Calculated properties

Formula, System, Method, Remark, Lower limit of the base-10 logarithm of the rate of uptake on Si3N4 relative to that on SiO2 at 350 °C, "Upper estimate of the log10 relative uptake rate, Si3N4 versus SiO2, at 350 °C"
amorphous Si3N4 with 4.3 NH2/nm² and 4.3 NH/nm² vs amorphous SiO2 with 4.1 OH/nm², "initial uptake of dicarbonyl(cyclopentadienyl)(ethyl)ruthenium with no inhibitor, precursor partial pressure 10 Pa", transition-state theory on ωB97M-V//r2SCAN+rVV10 (no better than guessing on published processes), "r2SCAN+rVV10 missed its lab check on sticking probabilities; first steps on ideal surfaces, not a film's selectivity; one patch of a glass that a learned potential made; the limits are for a further step that takes 1 s or no time; the slab has a lower form; this approach missed its lab check on selectivity; uptake on SiO2 is rough", -8.0, -5.3